Calculated properties

Zr2PdSi2 (Immm), at 3 GPa; r2SCAN; largest Pd–ligand distance in the first coordination shell: 2.423 Å; volume change: -1.784 %
PdAu2 (C2/m), -2.4% uniaxial strain along [010]; r2SCAN; largest Pd–ligand distance in the first coordination shell: 2.932 Å; mean lateral strain ε_lat: 1.084 %
C6H16I2N2Pd (C2/c), at 3 GPa; r2SCAN+rVV10; largest Pd–ligand distance in the first coordination shell: 2.107 Å; volume change: -12.92 %
MnP-type PdGe (Pnma), -3.6% biaxial strain in the (001) plane; r2SCAN; largest Pd–ligand distance in the first coordination shell: 3.028 Å; lattice strain Δd/d0 of the (001) planes: 4.385 %
RuPdNi2B2 (Fmm2), -0.8% biaxial strain in the (010) plane; r2SCAN; largest Pd–ligand distance in the first coordination shell: 2.827 Å; lattice strain Δd/d0 of the (010) planes: 0.707 %
monoclinic PdHF6 (No. 12), +0.75% (001) biaxial strain; r2SCAN+D3(BJ); largest Pd–ligand distance in the first coordination shell: 1.939 Å; lattice strain Δd/d0 of the (001) planes: -0.228 %
orthorhombic NbPd2 (No. 71), +1% axial strain in the [100] direction; r2SCAN; largest Pd–ligand distance in the first coordination shell: 2.860 Å; mean lateral strain ε_lat: -0.322 %
Co2Pd2Cu3 (Imm2), -1% uniaxial strain along [100]; PBEsol; largest Pd–ligand distance in the first coordination shell: 2.619 Å; mean lateral strain ε_lat: 0.331 %